DFT results

crystal; method; d(N_ads–Ru_surf), shortest [angstrom]; C–N bond length in the adsorbate [angstrom]
HN(CH3)2 adsorbate on the Al/Ru-terminated RuAl(110) facet; rev-vdW-DF2; 2.27; 1.48